Computed values

Within TASK, missing O atom with N added, near the boundary of amorphous HfO2 on amorphous InGa3Zn2O8 (distance from interface 1 into the amorphous HfO2: 0.2 Å) (remark: one site in one model; a metastable level in HSE06; the glass itself may hold the carrier; includes a wider rearrangement of the stack; its depth differs with its charge; the same calculation in HSE06 missed its lab check) is found to have a thermodynamic transition level ε(+1/0) relative to the valence band maximum of amorphous InGa3Zn2O8 of 2.61 eV.
Within TASK, oxygen vacancy (V_O) close to the interface between amorphous Al2O3 and amorphous InGa3Zn2O8 (distance from interface 1 into the amorphous Al2O3: 5.2 Å) (remark: one site in one model; one charge is only metastable; a lower structure may be missing; the same calculation in HSE06 missed its lab check) is found to have a thermodynamic transition level ε(+2/+1) relative to the valence band maximum of amorphous InGa3Zn2O8 of 2.95 eV and a thermodynamic transition level ε(+2/0) relative to the valence band maximum of amorphous InGa3Zn2O8 of 3.05 eV.